## a 4-layer stack of GaSe in AbbA CaaC BccB CbbC stacking, sites lettered from the bottom, anions in capitals
optB86b-vdW results
remark: not checked against measurements; sensitive to the choice of valence shells
out-of-plane distance between the interfacial atomic planes of layers 1 and 2 from the bottom: 3.211 Å
out-of-plane distance between the interfacial atomic planes of layers 2 and 3 from the bottom: 3.207 Å
out-of-plane distance between the interfacial atomic planes of layers 3 and 4 from the bottom: 3.243 Å